## clean tungsten (110) versus OH-terminated amorphous SiO₂ (4.1 OH/nm²), initial uptake of MoCl5 after the inhibitor pentanenitrile (100 Pa; a full layer wherever it stays), precursor at 10 Pa
transition-state theory on rev-vdW-DF2//r²SCAN+rVV10 (no better than guessing on published processes) results
remark: this method missed its lab check on sticking probabilities; first steps on ideal surfaces, not a film's selectivity; one patch of a glass that a learned potential made; the limits are for a further step that takes 1 s or no time; the slab has a lower form; this approach missed its lab check on selectivity; uptake on SiO2 may be too low; uptake on W(110) is rough
minimum log10 ratio of the uptake rate on W(110) to that on SiO₂ at 250 °C: 0.4
minimum log10 ratio of the uptake rate on W(110) to that on SiO₂ at 400 °C: -2.7
minimum log10 ratio of the uptake rate on W(110) to that on SiO₂ at 550 °C: -4.6
upper limit of log10(R_W(110)/R_SiO₂) for uptake at 250 °C: 2.0
upper limit of log10(R_W(110)/R_SiO₂) for uptake at 400 °C: 2.5
upper limit of log10(R_W(110)/R_SiO₂) for uptake at 550 °C: 2.8